Computed values

According to DFT-PBEsol, BaZn₂O₃ [Immm] (remark: without LO-TO splitting) has a highest Γ-point phonon frequency of 550 cm^-1.
At the DFT (r2SCAN) level, LiBa₂AgP₂ [P6̄m2] shows a C13 of 26.65 GPa, a C33 of 76.78 GPa, a C44 of 31.99 GPa, a ν (Hill average) of 0.219, an aggregate compressional wave velocity V_P of 4.416 km/s and an aggregate shear-wave velocity V_S of 2.648 km/s.